Simulation summary

Within PBEsol, a slab model of the (100) surface of BaPt2Ga2 (~9 Å thick) is found to have an electron work function of 3.47 eV. Within HISS, double perovskite MgNd2TiO6 is found to have a highest spin moment of any atom of 2.885 μ_B. Within r2SCAN, iodine on the sulfur site (IS) in LaAuSTe (Pbcm) (substituted fraction x = 1/8) is found to have a lattice parameter a of 6.570 Å, a cell length b of 7.844 Å, a c-axis length of 8.162 Å, a mean dopant–nearest-neighbour distance of 3.176 Å and a relative change in volume per atom of 2.382 %. BaMg2PtAu (I4mm) was studied in PBEsol, where its ΔEf equals -0.66 eV per atom. Within HISS, the Tl2HfSe3(010) surface (P21/m) (slab thickness = 7.9 Å) is found to have an E_vac − E_VBM of 6.07 eV. Within PBEsol, Ru substituting for Ir (next to 6 Hf, 4 Ir and 2 Mg) in MgHf5Ir6 (C2/m) (1 in 12) is found to have a D(E) averaged from about 0.4 eV below to about 0.4 eV above EF of 0.556 states/eV per atom. Ti5Pd (P4/mmm) was studied in HSE06, where its calculated band gap Eg equals 0.00 eV. Within r2SCAN, the Ti6Al2O(0001) surface (P-3m1) (slab thickness = 13.9 Å) is found to have a surface energy γ of 2.42 J m⁻². A sheet of CuV2F12 (P-1) (2 layers) was studied in LDA, where its electron affinity (EA) equals 7.86 eV. Within HSE06, the (100) surface of Y5SnSe4 (I4/m) (13.7 Å film) (remark: doubtful) is found to have a D(E) averaged from about 0.2 eV below to about 0.2 eV above EF of 0.374 states/eV per atom. the GeSiC(110) surface (I41md) (slab thickness = 3.6 Å) was studied in r2SCAN, where its D(E) averaged from about 0.4 eV below to about 0.4 eV above EF equals 0.390 states/eV per atom. the CsLiTlBi(11-20) surface (R3m) (slab thickness = 9.8 Å) was studied in LDA, where its E_vac − E_VBM equals 3.34 eV.